Computed values

r2SCAN+rVV10 gives NbTiCaSrO6(100) (F-43m) a surface energy per unit area of 1.41 J m⁻².

DFT-LDA gives Ti4AlC3 (P63/mmc) a bulk elastic modulus of 193 GPa.

HSE gives Co16Ge7VO32 (P-43m) (remark: the magnetic order is undecided) a maximum local magnetic moment of 2.63 Bohr magnetons, a volume magnetization μ_0M of 0.95 T and a min(E_non-FM) − E_FM of 2 meV per magnetic atom.

Measurements on CaMgAsO4F (C2/c) find a density of 3.77 g/cm³ (tilasite, measured specific gravity). r²SCAN gives tilasite (CaMgAsO4F) a crystal density of 3.80 g cm⁻³, an energy relative to the most stable decomposition products of -30 meV per atom and a cohesion energy of 5.09 eV/atom.

a hydrogen-like model (on r2SCAN's band mass) predicts that Li on Zn's site in chalcopyrite ZnSnP2 (I-42d) (remark: a hydrogen-like estimate) has a min(E_T − E_V, E_C − E_T) for the deepest defect level of 0.04 eV and a dopant acceptor ionisation energy from the valence-band edge of 0.04 eV.

r2SCAN+U gives GaFeMnO4 (Imma) a shear modulus of 77 GPa and a Young modulus of 203 GPa.

r2SCAN+rVV10 gives HfCdCl6 (P-31c) a crystal density of 3.95 g cm⁻³, an energy relative to the most stable decomposition products of -3 meV per atom and a cohesion energy of 3.88 eV/atom.

r²SCAN gives AuRhLa2 (P2_1/m) a bulk elastic modulus of 70 GPa.

HSE06 with spin-orbit coupling where it matters, at 300 K gives BiMg2O6As (Cmcm) a HSE06 electron DOS mass of 2.70 mₑ.

PBE0 predicts that Zn6VO4(PO4)3 (P1) has a calculated band-gap energy of 6.13 eV.

r2SCAN+rVV10 gives Mg2Ca6O (Fm-3m) a crystal density of 1.90 g cm⁻³, an energy relative to the most stable decomposition products of 68 meV per atom, a cohesion energy of 2.90 eV/atom and a total DOS at the Fermi energy of 0.87 per eV per atom.

r²SCAN predicts that AlGa23Zn24O24N24 (Cm) has a crystal density of 5.81 g cm⁻³, an energy relative to the most stable decomposition products of 77 meV per atom and a cohesion energy of 4.09 eV/atom.

r2SCAN+U+rVV10 predicts that AlCrO3 (P21/m) has an E_f of -2.79 eV/atom.

r2SCAN+rVV10 gives zircon-type TbAsO4 an E_f of -2.69 eV/atom.

HSE gives GaBaF5 (P2_12_12_1) a calculated band-gap energy of 8.61 eV.

r²SCAN gives Al3Pd4Ca2 (Cmce) a r2SCAN resistivity of a square wire of width 8 nm at room temperature of 43.3 micro-ohm cm.

r²SCAN gives K2Hf3Se6 (C2/m) an E_f of -1.56 eV/atom.

r2SCAN+rVV10 predicts that AuNa2As (Cmcm) has an E_f of -0.57 eV/atom.

r²SCAN predicts that ZrAgRbS3 (Cmcm) has a magnetic moment per atom of 0.00 Bohr magnetons per atom.

r²SCAN predicts that TlLuS2 (R-3m) has a r2SCAN electronic dielectric constant of 6.72.

r²SCAN predicts that Ta16Sc15LaO64 (C2) has an E_f of -3.47 eV/atom.

DD-r2SCANH with spin-orbit coupling predicts that Cs3LaF6 (P21/c) has a DD-r2SCANH minimum direct gap minus fundamental gap of 0.00 eV.

r²SCAN predicts that Cs2SeS (P31m) has a shear modulus of 5.3 GPa and a Young modulus of 14.2 GPa.

r²SCAN gives the point defect F(i) in TaTiSi (Fddd) an interstitial fluorine binding energy of 1.51 eV, a relaxation volume of one F interstitial of 8.8 Å³ and a change in the cell's net magnetic moment due to a single fluorine interstitial of 0.00 Bohr magnetons.